DFT results

* surface step Al(C$_2$H$_5$)$_3$Cl* + Ti(CH$_3$)Cl$_2$* → Al(C$_2$H$_5$)$_2$Cl* + Ti(C$_2$H$_5$)(CH$_3$)Cl$_2$* on the aluminum-terminated (110) face of Al$_3$Ti: harmonic transition-state theory on optB88-vdW//rev-vdW-DF2 (remark: the same calculation in rev-vdW-DF2 missed its lab check on barriers; the saddle is only one stage's, and another may be higher; the barrier may be too low, as DFT didn't follow the whole path; DFT didn't follow the whole path) log10 of the forward rate constant in s⁻¹ (200 °C, per site at unit coverages) 6.3, log10 of the forward rate constant in s⁻¹ (300 °C, per site at unit coverages) 7.2, log10 of the forward rate constant in s⁻¹ (400 °C, per site at unit coverages) 7.8, log10 of the backward rate constant in s⁻¹ (300 °C, per site at unit coverages) 4.2
* HfZrO$_4$ [Pc], point defect La$_\text{Zr}$, polar orthorhombic phase, Hf and Zr in alternate (001) planes, charge +2, spin 3/2, about C1 symmetry, nucleus: La with 8 O at 2.29 to 2.91 Å, part of the defect, 4.7 Å from the atom with the most spin: hybrid DFT (HSE06) (remark: a lower, rearranged state exists; the ground state is unsure; the defect's images may have set the spin's place; the isotropic part lacks core polarization) principal ¹³⁹La hyperfine value (smallest in size) 27.1 MHz, principal ¹³⁹La hyperfine value (middle in size) 36.9 MHz, principal ¹³⁹La hyperfine value (largest in size) 74.1 MHz